interstitial C near SiO2 on the (0001)/(000-1) faces of 4H-SiC, model 3, position 0.6 Å inside a-SiO2 from interface 2, SiO2 on the (000-1) C face of 4H-SiC, charge state +2: 1 C + 1 O, charge state -2: 1 C + 1 H + 1 O + 1 Si by HSE06 (remark: one site in one model; a metastable level; includes a wider rearrangement of the stack; the defect moves or rebonds away from this site; this method missed its lab check; includes rebonding) -> ε_vert(-2 → -1) − E_VBM of 4H-SiC 1.37 eV, Franck-Condon shift in the final state of the -2 → -1 charge transition 1.70 eV, configuration-coordinate difference ΔQ between the -1 and -2 charge states 21.7 amu^½ Å
reaction Mo(CH2CHCH2)Cp(CO)2* → MoCp(CO)2* + CH2CHCH2* on Mo(110) precovered with 9.1 CO per nm², periodic surface cell of 1.75 square nanometres by rev-vdW-DF2 (remark: this method missed its lab check on clean surfaces' barriers; the barrier may be far too high, as the path may not begin at the reactant's lowest pose; any barrier to entering the layer is left out) -> transition-state energy referenced to the vapor-phase reactant -1.85 eV
amorphous InGaZnO_x (In/Ga/Zn molar ratio 3/1/1), O atom (bonded to 3 In and 1 Zn; 2.89 Å from the defect) at an O vacancy holding two H (charge +2; as one H on metal and a hydroxyl; the missing O was bonded to 2 In and 1 Ga; nearest metals Ga at 1.7 Å, In at 2.3 Å, In at 2.9 Å, In at 3.3 Å and Zn at 3.4 Å) by r2SCAN (remark: such values missed their lab check; a learned potential made the glass; includes a lasting rearrangement of the glass) -> ¹⁷O NMR quadrupolar coupling parameter C_Q 3.22 MHz, electric field gradient asymmetry parameter 0.33
germanium dangling bond back-bonded to three germanium atoms near the interface of HfO2 with Ge(001), 0.7 Å into the Ge from interface 2, the lower (001) face of Ge against HfO2, total charge 0, reaction: Ge-H + H2O → Ge-OH + H2 by r²SCAN + transition-state theory with a kT/h prefactor (remark: one path at one site in one model; may include a change elsewhere in the stack; not checked against measurements) -> log10(kf/s⁻¹) with zero-point energy correction at 125 °C -2.7, log10(kf/s⁻¹) with zero-point energy correction at 400 °C 3.9, common logarithm of the zero-point-corrected back-reaction rate in s⁻¹ at 125 °C -7.9, common logarithm of the zero-point-corrected back-reaction rate in s⁻¹ at 400 °C 0.8
monoclinic (P21/c) Hf0.5Zr0.5O2 with Y on 12.5% of the cation sites and Mo on 6.25% of the cation sites, stress-free, one quasi-random Hf13Zr13Y4Mo2O64 cell by PBEsol (remark: not checked against measurements) -> ΔE relative to the polar Pca2_1 phase -41.6 meV per formula unit
amorphous InGaZnO_x (In/Ga/Zn molar ratio 2/3/1), Ga atom (bonded to 5 O; 3.64 Å from the defect) at an O vacancy with one H 2.9 Å away (charge -1; as H on metal; the missing O was bonded to 1 In and 2 Ga; the metals nearest to the vacant site are Ga at 1.4 Å, Ga at 1.6 Å, In at 2.2 Å, Ga at 2.8 Å and Ga at 3.5 Å) by HSE06 on r²SCAN geometries (remark: such values missed their lab check; a learned potential made the glass; metals trap two of the electrons, and in HSE06 such forms are almost never as stable as charge +1) -> C_Q(⁷¹Ga) -15.5 MHz
Nb in place of one Si atom 0.4 Å below the Si-terminated TaSi2(10-12) surface by BEEF-vdW on rescaled rev-vdW-DF2 geometries (remark: the same calculation in rev-vdW-DF2 missed its lab check on pure metals) -> substitution energy of Nb for Si relative to bulk Nb and bulk Si 1.53 eV, energy change on moving the impurity to this site from an equivalent site 4.2 Å below the surface -0.34 eV
a single Al adatom at a B step (with a triangular microfacet), with W in every second site of its edge, of Al(111) by transition-state theory on RPBE with r²SCAN+rVV10's prefactor (remark: the same calculation in r2SCAN+rVV10 missed its lab check on barriers; the added element's arrangement is assumed) -> hop frequency per pathway along the bottom of the step at 25 °C 0.0027 s⁻¹, hop frequency per pathway along the bottom of the step at 100 °C 3.0 s⁻¹, hop frequency per pathway along the bottom of the step at 250 °C 9100 s⁻¹, hop frequency per pathway along the bottom of the step at 400 °C 780000 s⁻¹